PBEsol run on hydrogen-terminated silicon (111) with one hydrogen atom on every surface atom, band of the Si-H stretch of SiH bonded to three Si (3 modes per cell) at the reacting site after the step Si-H* + MoO2Cl2 → Si-MoO2Cl* + HCl, 1.2 nm² supercell (remark: the product may have lower forms) finished: harmonic vibrational frequency (intensity-weighted average) = 2104 cm-1
RPBE at r2SCAN's lattice run on alpha-quartz SiO2, boron–magnesium defect pair (BSi–MgSi), charge -1, C1 symmetry, local vibrational mode: the 2nd highest of 4 (remark: its lab check passed, but had no case like this) finished: harmonic vibrational frequency = 1321 cm-1